First-principles data

Compound	System	Functional	Remark	Result
clean β-Si3N4(0001) surface	surface N atom (bonded to Si, and to C of the adsorbate; 1.3 Å above the adsorbate-free surface's top heavy atom) beside reacted CF4 (split into CF2 (on N) and 2 × F (on Si)), at a coverage of 0.67/nm²	r²SCAN on r²SCAN+rVV10 geometries	the surface is metastable, as it has a lower form; other products may be lower	Bader charge of N (ground state) -1.71 e; Bader charge of N (with the core hole, counting its charge) -1.34 e
bare, unpassivated (001) surface of the monoclinic polymorph of HfO2	N atom (in C2H6N; bonded to 2 C, and to Hf of the surface) of reacted SiH(NMe2)3 (split into C4H13N2Si (on Hf and O) and C2H6N (on Hf)), at a coverage of 0.95/nm²	r²SCAN on r²SCAN+rVV10 geometries	the surface is metastable, as it has a lower form; other products may be lower	Bader charge of N (ground state) -1.31 e; Bader charge of N (with the core hole, counting its charge) -1.20 e; adsorbate's gain of Bader electrons with the core hole (which overstates the charge transfer) 0.30
chlorinated α-Al2O3(0001) surface with 5.1 nm⁻² terminal Cl and 5.1 nm⁻² bridging OH	N atom (in C4H13N2Si; bonded to 2 C and Si, and to Al of the surface) of the adsorbed product of the step O-H* + SiH(NMe2)3 → O-SiH(NMe2)2* + HNMe2, at a coverage of 0.73/nm²	r²SCAN on r²SCAN+rVV10 geometries	the product may have lower forms	Bader charge of N (ground state) -1.63 e; Bader charge of N (with the core hole, counting its charge) -1.40 e; adsorbate's gain of Bader electrons with the core hole (which overstates the charge transfer) 0.18
AlN	substitutional Ga on the Al site neighboring substitutional Be on the Al site, defect charge of -1	DFT (r2SCAN)	-	Bader charge of N (one atom 1.1 Å from the defect's centre) -2.19 e; Bader charge of N (one atom 2.1 Å from the defect's centre) -2.21 e; Bader charge of N (mean over 2 atoms 2.4 Å from the defect's centre) -2.41 e; Bader charge of Al (mean over 2 atoms 2.6 Å from the defect's centre) 2.41 e; Bader charge of Al (mean over 2 atoms 2.7 Å from the defect's centre) 2.41 e; Bader charge of N (mean over 2 atoms 3.1 Å from the defect's centre) -2.22 e
am-InGaZnO4 with a surface OH concentration of 6.9 per nm²	N atom (bonded to 2 C and Hf; N-C 1.45 Å, N-Hf 2.08 Å) of intact adsorbed Hf(NEtMe)4, at a coverage of 0.43/nm²	r²SCAN on r²SCAN+rVV10 geometries	one small patch, and a learned potential made the glass; the surface is metastable, as it has a lower form; at best metastable, as a reacted form is lower	Bader charge of N (ground state) -1.28 e; Bader charge of N (with the core hole, counting its charge) -1.20 e; adsorbate's gain of Bader electrons with the core hole (which overstates the charge transfer) 0.13
pristine copper (100) substrate	N atom (in C2H6N; bonded to 2 C, and to 2 Cu of the surface) of the adsorbed product of the step Ti(NMe2)4 → Ti(NMe2)3* + NMe2*, at a coverage of 0.99/nm²	r²SCAN on r²SCAN+rVV10 geometries	the product may have lower forms	Bader charge of N (ground state) -1.14 e; Bader charge of N (with the core hole, counting its charge) -1.15 e; adsorbate's gain of Bader electrons with the core hole (which overstates the charge transfer) 0.63
clean, distorted cubic TaN(100) surface	N atom (bonded to 2 C and Zr, and to Ta of the surface; N-C 1.47 to 1.48 Å, N-Zr 2.33 Å, N-surface Ta 2.33 Å; one of 2 alike) of intact adsorbed Zr(NEtMe)4, at a coverage of 0.65/nm²	r²SCAN on r²SCAN+rVV10 geometries	the thin slab distorts; the surface is metastable, as it has a lower form	Bader charge of N (ground state) -1.27 e
bare, unpassivated (10-10) GaN	surface N atom (bonded to 3 Ga, and to Si of the adsorbate; level with the adsorbate-free surface's top heavy atom; one of 2 alike) beside reacted trisilylamine (split into H7NSi3 (on N) and 2 × H (on Ga)), at a coverage of 1.01/nm²	r²SCAN on r²SCAN+rVV10 geometries	other products may be lower	Bader charge of N (ground state) -1.89 e; Bader charge of N (with the core hole, counting its charge) -1.51 e
bare Ru(0001)	N atom (bonded to H and 2 C, and to Ru of the surface) of intact adsorbed HNEtMe, coverage 0.99 per nm²	r²SCAN on r²SCAN+rVV10 geometries	-	Bader charge of N (ground state) -1.14 e; Bader charge of N (with the core hole, counting its charge) -1.21 e; adsorbate's gain of Bader electrons with the core hole (which overstates the charge transfer) 0.47
bare, unpassivated (100) TiN	surface N atom (bonded to 5 Ti, and to Ta of the adsorbate; 0.1 Å above the adsorbate-free surface's top heavy atom) beside intact adsorbed TaF5, at a coverage of 0.86/nm²	r²SCAN on r²SCAN+rVV10 geometries	-	Bader charge of N (ground state) -1.83 e; Bader charge of N (with the core hole, counting its charge) -1.53 e